Simulation summary

Calculations on the gas-phase dissociative ionization e⁻ + NEt2 → NEt + C2H5⁺ + 2 e⁻ (parent molecule: diethylaminyl radical) with B2GP-PLYP-D3(BJ)//ωB97X-D3(BJ) (remark: not checked against measurements) yield a thermochemical threshold energy at 0 K of 11.14 eV. Calculations on the gas-phase dissociative ionization e⁻ + HfH → Hf⁺ + H + 2 e⁻ with r2SCAN-D4//ωB97X-D3(BJ) (remark: not checked against measurements; includes a large, rough spin-orbit shift; an atom's spin-orbit lowering may be too small) yield a thermochemical threshold energy at 0 K of 9.35 eV. Calculations on VOBr⁻ formation by electron attachment to gas-phase VOBr<sub>2</sub> with loss of a neutral bromine atom with B2GP-PLYP-D3(BJ)//ωB97X-D3(BJ) (remark: not checked against measurements) yield a thermochemical threshold energy at 0 K of 1.97 eV. With r2SCAN-D4//ωB97X-D3(BJ), we obtain for the gas-phase dissociative electron attachment e⁻ + Si(CH2Ph)(OMe)3 → Si(OMe)3⁻ + CH2Ph (remark: not checked against measurements) a thermochemical threshold energy at 0 K of 2.03 eV. With CCSD(T)//ωB97X-D3(BJ), we obtain for H⁺ fragment ion production via e⁻ + Ru(O)H → RuO + H⁺ + 2e⁻ in the gas phase (remark: not checked against measurements; some of this molecule's thresholds have a large triples correction) a thermochemical threshold energy at 0 K of 16.38 eV. With PBE0-D3(BJ)//ωB97X-D3(BJ), we obtain for the gas-phase DEA reaction RuO(OH)<sub>2</sub> + e⁻ → Ru(OH)<sub>2</sub> + O⁻ (remark: not checked against measurements; a ground state's spin is unsure) a thermochemical threshold energy at 0 K of 3.22 eV. Calculations on dissociative ionization of gaseous Mo(C<sub>2</sub>H<sub>4</sub>) to Mo + C<sub>2</sub>H<sub>4</sub>⁺ + 2 e⁻ by electron impact with B2GP-PLYP-D3(BJ)//ωB97X-D3(BJ) (remark: not checked against measurements) yield a thermochemical threshold energy at 0 K of 11.16 eV. With ωB97M-V//ωB97X-D3(BJ), we obtain for the gas-phase dissociative ionization e⁻ + InMe(iPr) → In(iPr) + CH3⁺ + 2 e⁻ (remark: not checked against measurements) a thermochemical threshold energy at 0 K of 10.92 eV. Calculations on the electron-induced dipolar dissociation of gaseous SeO<sub>2</sub>(OH) into O⁻ and SeO(OH)⁺ with CCSD(T)//ωB97X-D3(BJ) (remark: not checked against measurements) yield a thermochemical threshold energy at 0 K of 10.09 eV. Calculations on the electron-induced dipolar dissociation of gaseous ScCl<sub>2</sub>(NCO) into Cl⁻ and ScCl(NCO)⁺ with ωB97M-V//ωB97X-D3(BJ) (remark: not checked against measurements) yield a thermochemical threshold energy at 0 K of 8.51 eV. Calculations on the fragmentation of gaseous CoF<sub>2</sub>(OH) into CoF<sub>2</sub> and OH⁻ upon electron capture with ωB97M-V//ωB97X-D3(BJ) (remark: not checked against measurements) yield a thermochemical threshold energy at 0 K of 0.30 eV. Calculations on the gas-phase dissociative ionization e⁻ + SiH2Br → SiHBr⁺ + H + 2 e⁻ with PBE0-D3(BJ)//ωB97X-D3(BJ) (remark: not checked against measurements) yield a thermochemical threshold energy at 0 K of 11.43 eV.